DFT results

chalcopyrite CuAlS2 (I-42d), Se substituting for Al, 1 in 8; mBEEF (remark: doubtful: it includes the strain energy of another functional's geometry); substitution energy 5.25 eV
tetragonal Ir-Co-Ni compound IrCo5Ni (I4mm), (100) surface, thickness t = 6.3 Å; BEEF-vdW (remark: doubtful: it includes the strain energy of another functional's geometry); surface energy 2.34 J/m2
cubic Sr-Cu-Sn compound SrCu4Sn (F-43m), Ag_Cu, 1-in-16 replacement; HSE06; calculated widest gap near the Fermi level 0.311 eV; calculated gap between filled and empty levels 0.311 eV
rhombohedral SrLa2HfO6 (strontium lanthanum hafnium oxide) (R3), V_La^{×} (site 1 of 2), vs. pure elements, 40 atoms/cell; PET-OMat-S (machine-learned potential); formation energy 11.46 eV
tetragonal Ti-Al compound TiAl3 (I4/mmm), Hf_Ti (site 1 of 2), doped with 12.5% hafnium; HSE06; density of states within about 0.4 eV of the Fermi level 0.272 states/eV per atom
monoclinic Pt-Ni-Cu-Al compound Pt2Ni2Cu5Al (C2), Mn_Cu (next to 2 Al, 6 Cu, 2 Ni and 2 Pt), 1-in-15 replacement; PBEsol; substitution energy 0.27 eV
monoclinic Pt-Ni-Pd compound Pt10NiPd (Cm); r2SCAN; calculated band gap 0.00 eV
triclinic Hf3Ta3NbC7 (hafnium tantalum niobium carbide) (P1), Nb_Hf^{×} (site 1 of 3), vs. pure elements, 28 atoms/cell; PBEsol (remark: doubtful: it relaxed to a cell whose proportions differ from the given one's by over 8%); formation energy 0.90 eV